First-principles data

the AlN(0001) surface precovered with 3/4 ML OH and 1/4 ML H2O atop Al, with 8.0 HF per nm² then adsorbed (A = 1.00 nm² per surface cell) was studied in HSE06//r2SCAN+rVV10 (remark: a rebuilt layer, which a real surface needn't reach; the polar slab has an unscreened field; the starting surface has a lower form), where its highest occupied state of the slab's upper half relative to the vacuum level equals -7.91 eV. Within HSE06//r2SCAN+rVV10, F-bearing fluorinated hexagonal La2O3(0001), restructured, after 3.3 HF/nm² have adsorbed (A = 1.20 nm² per surface cell) (remark: a rebuilt layer, which a real surface needn't reach) is found to have a highest occupied state of the slab's upper half relative to the vacuum level of -6.61 eV and a LUMO level of the upper half of the slab relative to vacuum of -0.92 eV. Within HSE06//r2SCAN+rVV10, initially bare Si(111), with adatoms and rest atoms (2×2), after adsorbing 3.9 F per nm² (1.53 nm² cell) (remark: r2SCAN+rVV10 missed its lab check on level shifts) is found to have a highest occupied state of the slab's upper half relative to the vacuum level of -6.11 eV and a LUMO level of the upper half of the slab relative to vacuum of -4.75 eV. Br-substituted SrO-terminated tetragonal SrTiO3(001), initially bare, with 0.8 O per nm² each swapped for 2 Br (A = 1.21 nm² per surface cell) was studied in HSE06//r2SCAN+rVV10, where its highest occupied state of the slab's upper half relative to the vacuum level equals -6.25 eV and its LUMO level of the upper half of the slab relative to vacuum equals -2.94 eV.